Computed values

* InAlP₂ in the P-4m2 structure with 12.5% Sn occupancy of the Al sublattice (1.4×10²¹ cm⁻³), chemically ordered alloy, periodic neutral impurities, r2SCAN lattice of the undoped host, spin-orbit coupling neglected: LAK on r²SCAN geometries (remark: not checked against measurements; one dopant per cell can't show mixed charge states) number of free carriers per dopant in the host's bands 0.00
* ML NbOCl₂ (structure type: NbOI₂), at -2% strain along the metal-oxygen chain axis with the other axis held, uniform polarization reversal at fixed lattice: r2SCAN (remark: not checked against measurements) switching barrier 0.70 meV per 8-atom cell